Simulation summary

Ru2Al3 (I4/mmm), Ir on Ru's site, rich limits set by the pure elements or spontaneous vacancies, ignoring other compounds by DFT-r2SCAN (remark: not checked against measurements) => defect formation energy of dissolved Ir, Ru-rich chemical potentials, bulk Ir reference -0.75 eV, defect formation energy of dissolved Ir, Al-rich chemical potentials, bulk Ir reference -2.67 eV
α-Al2O3(0001) chlorinated to 5.1 terminal Cl and 5.1 bridging OH per nm², C atom (in C4H12NSi; bonded to 3 H and C; one of 2 alike) of the adsorbed product of the step O-H* + SiH2(NEt2)2 → O-SiH2(NEt2)* + HNEt2, adsorbate coverage of 0.73 per nm² by HSE06 ΔSCF on r2SCAN+rVV10 geometries (remark: not checked against measurements; the product may have lower forms) => C 1s binding energy shift vs. C bonded to 3 H and C in gas-phase BDEAS 0.41 eV
monoclinic ordered Sc0.125Al0.875N (#8), platinum on the aluminum site (Pt_Al), ordered-alloy cell, site 2a, N coordination number 4, mean distance to these N atoms 1.91 Å, with elemental reference states as the atomic chemical potentials by rev-vdW-DF2 with HSE06 band edges (remark: not checked against measurements) => midgap formation energy 6.96 eV, preferred defect charge q with the electron chemical potential at mid-gap 0.00 e
indium substituting for silicon near the interface of amorphous SiO2 on amorphous InGaZnO4, 0.9 Å from interface 2 in a-SiO2, coordinated by 4 O by TASK (remark: one site in one model; includes a wider rearrangement of the stack; involves a charge at which the stack's own anions bond to each other; not converged with the cell's size; the same calculation in HSE06 missed its lab check) => disproportionation energy U_eff for 2 D^q → D^(q+1) + D^(q−1), q = 0 1.18 eV
Ru_Al at the (211) twin boundary in θ-CuAl2, 1.36 at/nm² of solute by r2SCAN + Landauer transport (remark: this method missed its lab check on pure metals' clean boundaries; may include another fault beside the boundary; may not be converged) => segregation-induced change in GB specific resistance 0.164 fΩ m², specific resistance 1.08 fΩ m², R̄ 50.7 %, G/A (Landauer) 0.4699 ×10¹⁵ S/m²
tetragonal titanium trialuminide (Al3Ti) (#139), free-standing 0.43 nm diameter [001] nanowire, D0_22, 8-atom repeat unit (Al6Ti2) by DFT-r2SCAN (remark: this method missed its lab check on elements' work functions; partly reconstructed from the ideal cut; magnetic here, unlike the bulk, perhaps spuriously) => Φ 3.70 eV
protolytic elimination of CH4 from W(CH3)5(NH2) + NH3 to form W(CH3)4(NH2)2 in the gas phase by ωB97M-V//ωB97X-D3(BJ) => Eckart tunnelling correction κ for the highest-energy TS at 100 °C 5, Eckart tunnelling correction κ for the highest-energy TS at 200 °C 2.5, Eckart tunnelling correction κ for the highest-energy TS at 300 °C 1.8, Eckart tunnelling correction κ for the highest-energy TS at 400 °C 1.5
amorphous InGaZnO4 with a low mass density of 5.53 g cm⁻³, O atom (neighbours Ga at 1.82 Å (which has 4 O), Zn at 1.91 Å (3 O), Zn at 2.04 Å (5 O); 3.03 Å from the defect) at an O vacancy holding one H (charge -1; as H on metal; the missing O was bonded to 3 In and 1 Zn; nearest metals Zn at 2.1 Å, In at 2.3 Å, In at 2.5 Å, In at 2.5 Å and In at 2.8 Å) by HSE06 ΔSCF on r2SCAN geometries (remark: not checked against measurements; a learned potential made the glass; it may ionize in a larger cell; metals trap two of the electrons, and in HSE06 such forms are almost never as stable as charge +1; without the cell's charged background, about 0.2 eV higher per unit of positive charge) => XPS chemical shift ΔEb of the O 1s level relative to its mean in the defect-free film -0.71 eV
thermal ALD of Pt on Pt(111) from Pt(MeCp)(CH3)3, then O2, doses: 10 Pa for 2 s then 100 Pa for 10 s, with 5 s purges by a mean-field microkinetic model on r2SCAN+rVV10//rev-vdW-DF2 (worse than guessing on published processes) (remark: this model missed its lab check; the model has no sink for the precursor's carbon, so any that stays limits growth; no growth of Pt, with solid C favoured; that may be false, as this functional puts deposition too far uphill) => net Pt deposition per ALD cycle at 100 °C 0.0064 atoms/nm², net Pt deposition per ALD cycle at 200 °C 0.00 atoms/nm²
H-elimination step cyclo[C(CH2CH3)CH2CH2CH2CH2]* → cyclo[C(CH2CH3)CH2CH2CH2CH]* + H* on a RuAl(110) slab with Al/Ru termination by rev-vdW-DF2 => TS C···H distance (bond cleavage) 1.40 Å, TS imaginary mode frequency with a frozen slab (absolute value) 500 cm^-1, Q_ads^TS (Bader, net) -0.23 e
Ca-doped InP (F-43m, 3.1×10²⁰ cm⁻³, 1.56% of In sites substituted), non-SOC calculation, ordered array of charge-neutral dopants, undoped r2SCAN+rVV10 cell parameters by TASK on r2SCAN geometries (remark: not checked against measurements) => doping-induced valence band edge shift (aligned at the host cores) 0.023 eV, spectral weight retained by the valence band edge 96 %, Ca contribution to the valence band maximum 1.1 %, shift of the conduction band minimum on doping, referenced to the host atomic cores 0.039 eV, Bloch character retained by the conduction band edge 96 %, Ca share of the CB edge 0.0 %
monoclinic ZrO2 (P21/c), C on O's site next to Hf on Zr's site, charge +1, spin 1/2, on the O site with 3 Zr at a mean 2.09 Å, about C1 symmetry, nucleus: Zr with 7 O at 2.04 to 2.29 Å, 3.15 Å from the atom with the most spin by DFT-HSE06 (remark: the isotropic part is numerically unsure by about 3 MHz; the isotropic part lacks core polarization) => ⁹¹Zr hyperfine interaction tensor eigenvalue closest to zero -14.1 MHz, A(⁹¹Zr) principal value (middle in magnitude) -14.7 MHz, ⁹¹Zr principal hyperfine coupling constant of largest magnitude -20.6 MHz
Si2H6(a) → SiH3SiH2(a) + H(a) on Si-terminated t-MoSi2(112) predosed to a coverage of 16.9 F atoms/nm², supercell area of 1.24 nm² by harmonic transition-state theory on r2SCAN+rVV10//rev-vdW-DF2 (remark: the same calculation in rev-vdW-DF2 missed its lab check on clean surfaces' barriers; the layer has a lower arrangement that the search missed; the surface itself rearranges; the layer rearranges into a higher form than its reference, and a lower one may exist; may include a further rebuilding of the surface) => base-10 logarithm of the reaction probability per incident gas molecule at 300 °C, if not blocked by the layer -10.7
initially pristine MgO (100), with 5.7 O per nm² replaced by S, 1.41 nm² supercell by r2SCAN+rVV10 (remark: a rebuilt layer, which a real surface needn't reach) => energy of the highest occupied electronic state in the slab's upper half, with the vacuum level at zero -6.31 eV, local LUMO energy in the slab's upper half (vacuum level as zero) -2.31 eV
Zn diffusion in bulk Cu by RPBE (remark: the same calculation in r2SCAN missed its lab check) => activation energy for diffusion (including any defect formation energy) 1.64 eV
amorphous indium gallium oxide with an atomic In:Ga ratio of 1:5, O atom (neighbours Ga at 1.85 Å (which has 4 O), Ga at 1.93 Å (5 O), Ga at 1.96 Å (5 O)), quenched, defect-free, sample ID 1, 1 eV broadening applied, energy calibrant: measured ZnO peak by r2SCAN with a full core hole (remark: not checked against measurements; a learned potential made the glass) => σ_peak (O K-edge absorption, 1st of 3 peaks) 1.38 Mb, X-ray absorption cross-section σ at the 2nd of 3 O K-edge peaks 0.70 Mb, maximum cross-section of the 3rd of 3 peaks in the O K-edge absorption spectrum 0.58 Mb
amorphous indium zinc oxide with an atomic In:Zn ratio of 1:2, O atom (bonded to 2 In and 2 Zn; 3.11 Å from the defect) at an O vacancy (charge +2; the missing O was bonded to 2 In and 1 Zn; nearest metals In at 2.1 Å, Zn at 2.2 Å, In at 2.3 Å, Zn at 2.6 Å and Zn at 3.2 Å) by DFT-r2SCAN (remark: not checked against measurements; a learned potential made the glass; without the cell's charged background, about 0.2 eV higher per unit of positive charge; with the core hole its sign may differ) => initial-state oxygen 1s core-electron binding energy minus its mean value in the film without defects 0.24 eV, O 1s BE shift (initial state only, same atom, defective minus pristine) 0.12 eV
bare Re(0001), ordered monolayer of the amine C18H39N (R-NH2 → RNH2*, R = octadecyl), 3.81 molecules per nm², 1 per cell by rev-vdW-DF2 => no. of gauche bonds in tails 0 per cell, mean number of adsorbate–substrate bonds 1 per molecule, bond length between the molecule's anchoring N atom and the substrate Re 2.30 Å
amorphous In-Ga-Zn oxide (In:Ga:Zn = 3:2:1), In atom (bonded to 4 O and 1 H; to 5 O without the defect; 1.86 Å from the defect) at interstitial H (charge -1; as H on metal; nearest metals Zn at 1.7 Å, In at 1.8 Å, In at 2.6 Å, In at 3.3 Å and Ga at 3.7 Å) by HSE06 on r2SCAN geometries (remark: such values missed their lab check, which had only other elements; a learned potential made the glass; usually not the lowest form at this charge) => ¹¹⁵In nuclear quadrupole coupling constant (C_Q) -155 MHz
reaction HfH(cyclo[CCHCHCHCH])(NH)Cl* → HfH(NH)Cl* + cyclo[CCHCHCHCH]* on Hf/N-terminated HfN(100) by harmonic transition-state theory on r2SCAN+rVV10//rev-vdW-DF2 (remark: the same calculation in rev-vdW-DF2 missed its lab check on barriers; the saddle has no imaginary mode on a rigid slab; an earlier saddle may be higher) => log10 of the forward rate constant in s⁻¹ at 200 °C 1.0, log10 of the forward rate constant in s⁻¹ at 300 °C 3.1, log10 of the forward rate constant in s⁻¹ at 400 °C 4.5, log10(k_rev/s⁻¹) at 300 °C, per site at unit coverages 11.4
slab of Si0.5Ge0.5(100)-(2×1) with each dimer atom capped by a single H and HCl subsequently added at an areal density of 3.3 nm⁻², recoil ejection of GeHSiCl3 from the surface, Ge at z_top − 3.46 Å (z_top = highest atom), GeHSiCl3 kicked as one unit along the outward normal, bonded to the surface via 1 Ge-Ge and 1 Ge-Si, A = 1.22 nm², T = 0 K by r2SCAN+rVV10 on r2SCAN geometries (remark: not checked against measurements) => energy required to fully detach neutral GeHSiCl3 without re-optimisation of either fragment 4.80 eV
H interstitial in amorphous Sn-Zn-O (Sn:Zn = 2:1), averaged over sites by DFT-r2SCAN (remark: a learned potential made the glass; not checked against measurements) => Em,min for one proton hop to another O, q = +1 0.60 eV
amorphous indium zinc oxide with an atomic In:Zn ratio of 2:1, O atom (bonded to 2 In and 2 Zn at 2.02 to 2.19 Å), quenched sample no. 6, free of defects by LAK on r2SCAN geometries (remark: such values missed their lab check; a learned potential made the glass) => nuclear quadrupole coupling constant C_Q of ¹⁷O -1.46 MHz
monoclinic HfO2 (P21/c), Sn on Hf's site next to Zr on Hf's site, charge -2 by DFT-r2SCAN (remark: such values missed their lab check) => O 1s XPS binding energy shift from the pristine host (initial-state approximation, one atom 0.7 Å away from the defect center) -0.60 eV, O 1s binding energy shift from the defect-free crystal in the initial-state approximation, for one atom 2.4 Å from the defect centre (lower value of 2 site types at this distance) -0.51 eV, initial-state O 1s core-level binding energy shift relative to the pristine crystal for an atom 2.4 Å from the defect center (higher value of 2 inequivalent site types at that distance) -0.33 eV, O 1s XPS binding energy shift from the pristine host (initial-state approximation, one atom 2.5 Å away from the defect center) -0.49 eV, O 1s binding energy shift from the defect-free crystal in the initial-state approximation, for one atom 2.9 Å from the defect centre (lower value of 2 site types at this distance) -0.35 eV, initial-state O 1s core-level binding energy shift relative to the pristine crystal for an atom 2.9 Å from the defect center (higher value of 2 inequivalent site types at that distance) -0.28 eV